{"compound": "an O vacancy holding one H in amorphous In-Ga oxide (In:Ga = 3:1)", "system": "mean over sites, Fermi level at the conduction band minimum, against ½O2 and ½H2", "method": "HSE06", "remark": "a learned potential made the glass; not checked against measurements; some of its traps are shallow in r2SCAN, and may ionise in a larger cell", "energy required to form the defect in charge state -1 [eV]": 4.93}